Calculated properties

At the DFT-r2SCAN level, Cd3In2GaBi3S3 in Cm shows a volume of 30.8 Å³/atom. At the CHGNet 0.3.0 (machine-learned potential) level, IrAg7 in Fm-3m (+1.5% biaxial strain in the (001) plane) shows a volume of 17.5 Å³/atom. According to BEEF-vdW, Nb2PdNiZn2In2 in P-4m2 has a volume of 17.0 Å³/atom. According to DFT-PBEsol, MgCu2SiSeTe3 in Cm (+1.5% biaxial strain in the (001) plane) has a volume of 25.9 Å³/atom.